Simulation summary

| crystal | system | method | longest Al–C bond in the adsorbed species [Å] |
|---|---|---|---|
| Al(CH3)3 on CH3/Mo(110) at a precoverage of 7.1 CH3/nm² | lateral cell area: 1.12 nm² | rev-vdW-DF2 | 1.98 |